| Crystal | System | Functional | Remark | Result |
|---|---|---|---|---|
| Al- and W-codoped o-Hf<sub>0.5</sub>Zr<sub>0.5</sub>O<sub>2</sub> (Pca2₁), Al at 6.25% and W at 3.12% of the cation sublattice | zero pressure, one Zr<sub>15</sub>Hf<sub>14</sub>Al<sub>2</sub>WO<sub>64</sub> SQS | r2SCAN | not checked against measurements | a lattice parameter 5.303 Å; cell parameter b 5.018 Å; cell parameter c 5.064 Å |
| oxygen-doped wurtzite Al<sub>0.67</sub>Sc<sub>0.33</sub>N (12.5% of the anion sites) with 4.17% compensating cation vacancies | zero pressure, one Al<sub>30</sub>Sc<sub>16</sub>N<sub>42</sub>O<sub>6</sub> SQS | PBEsol | not checked against measurements | a lattice parameter 3.278 Å; cell parameter c 4.941 Å |
| h-BN-like ZnO with 16.7% Sr substitution on the cation sublattice, layers constrained to be planar | zero pressure, one Zn<sub>40</sub>Sr<sub>8</sub>O<sub>48</sub> SQS | LDA | not checked against measurements | a lattice parameter 3.482 Å; cell parameter c 4.596 Å |
| rutile TiO<sub>2</sub>–HfO<sub>2</sub> with (110) superlattice ordering | period of 1 + 3 cation planes, relaxed to zero stress, space group Pm, axes a ≤ b referred to the ideal rutile cell | PBEsol | not checked against measurements | unit cell parameter a 4.787 Å; unit-cell edge length b 4.787 Å; unit-cell edge length c 3.169 Å; cell volume per formula unit 36.30 Å³; maximum deviation of the cell angles from 90° 0.7 degrees |